Mg56SnSi7N48 (F222); DFT (r2SCAN); density 3.04 g/cm³; energy above competing phases 99 meV/atom; cohesive energy 4.15 eV/atom
orthorhombic Cu$_3$SiO$_4$ (Cccm), (110) surface plane, another cut; r2SCAN+U+rVV10 (remark: may be polar); surface energy 1.42 J/m²